{"compound": "bare Mo(110) surface", "system": "reaction triazole → C2H3N3* (with its ring open; triazole = 1,2,4-triazole), surface cell area 1.12 nm²", "method": "RPBE//r2SCAN+rVV10", "remark": "r2SCAN+rVV10 missed its lab check on barriers", "E_TS − E_IS, with the adsorbed state as initial state (IS) [eV]": 0.43, "E_TS relative to the separated reactants [eV]": -0.35}
{"compound": "Ga–Sr pair (neutral atoms, isolated)", "system": "pair energy minus the sum of the isolated-atom energies, lowest state found", "method": "scalar-relativistic ωB97M-V", "remark": "not checked against measurements", "interaction potential at an internuclear distance of 0.6 Å [eV]": 1060.3, "interaction potential at an internuclear distance of 0.7 Å [eV]": 585.9, "interaction potential at an internuclear distance of 0.8 Å [eV]": 344.2, "interaction potential at an internuclear distance of 0.9 Å [eV]": 214.6, "interaction potential at an internuclear distance of 1 Å [eV]": 139.8, "interaction potential at an internuclear distance of 1.1 Å [eV]": 93.44}
{"compound": "4H-silicon carbide", "system": "arsenic substituting for silicon adjacent to a carbon vacancy defect (As(Si)–Vac(C)), lowest-energy configuration for each charge state", "method": "DD-r2SCAN", "remark": "not checked against measurements", "V_rel (q = +1, E_F = VBM) [Å³]": 1.4, "relaxation volume in charge state +1 with the Fermi level at the conduction band minimum [Å³]": 1.9, "sensitivity of the defect formation energy to biaxial tensile strain in the (001) plane, charge state +1, electron chemical potential at the VBM [meV/%]": 121, "rate of change of formation energy with axial tensile strain, stress applied along [100] only, charge +1, electron chemical potential at the valence band maximum [meV/%]": 48}
{"compound": "amorphous Si:H at 10 at.% H concentration (cell composition H12Si108)", "system": "reaction Si-Si + H2 → Si-H + H-Si of one molecule with one Si-Si bond, at one 2.44 Å bond picked as typical, with the attacked Si bonded to 4 Si, and the leaving Si to 4 Si at angles of 99°, 107° and 132° to the bond, at the transition state", "method": "r2SCAN+rVV10", "remark": "a learned potential made the glass; other bonds change too; the highest of 4 saddles", "QTAIM charge of the attacked Si center [e]": 0.37, "net atomic charge of the leaving Si from Bader analysis [e]": -0.08, "atoms-in-molecules (AIM) net charge of the molecule's attacking hydrogen [e]": -0.52, "Bader charge q(H) of the transferred atom [e]": -0.71}
{"compound": "the gas-phase dissociative ionization e⁻ + VOCl2 → VCl2 + O⁺ + 2 e⁻", "method": "PBE0-D3(BJ)//ωB97X-D3(BJ)", "remark": "not checked against measurements", "reaction threshold energy from thermochemistry at 0 K [eV]": 19.33}
{"compound": "NbRh", "space_group": "Pmma, No. 51", "method": "TASK", "remark": "not checked against measurements; the lattice has imaginary phonons at 295 K in one or more functionals", "Fermi surface area (both spin channels included) [Å⁻²]": 37.6, "v_F (Fermi-surface average) [×10⁵ m/s]": 5.24, "Fermi-level DOS per atom [states/(eV atom)]": 0.778}
{"compound": "β-Si3N4(0001) with 6.0 × 10¹⁴ F/cm² and 6.0 × 10¹⁴ NH/cm²", "system": "etch step (*N)2(*NH)SiF + CHF3(g) → (*N)2SiF2···*NH(CHF2) (CHF3 adding across the Si-N back bond (to *NH)), cell area 1.50 nm²", "method": "HSE06-D3(BJ)//r2SCAN+rVV10 with a ωB97M-V cluster correction", "remark": "not checked against measurements", "energy of adsorption before reaction (negative = favourable) [eV]": -0.24, "reaction energy from separated reactants to product [eV]": 2.96}
{"compound": "hafnia", "space_group": "Pca21, No. 29", "system": "fluorine substituting for oxygen (F(O)), O site type: 3 × Hf at mean 2.10 Å, spin polarization 0 μB at q = +1 and 1 μB at q = 0", "method": "HISS + one-dimensional multiphonon theory with HSE06 coupling", "remark": "one charge is never the lowest (negative U); from an extrapolated curve; near or past the s-wave limit, so it only shows fast capture; such values missed their lab check badly, and real capture can be far faster", "σ_n(T = 300 K) for direct multiphonon capture of an electron at a defect of charge +1 [cm²]": 4.3e-14}